At the HSE06 level, Ba2PbO2(SO4) (Cmc21, #36) shows a calculated minimum vertical gap between the valence and conduction bands of 3.93 eV.
At the r2SCAN level, Zr3N4 (I4132) shows a D_calc of 5.75 g/cm3, an energy above the convex hull of competing phases of 91 meV per atom and a cohesive energy per atom of 6.89 eV/atom. Measurements on Zr3N4 (phase not stated) find a density of 5.9 g/cm³.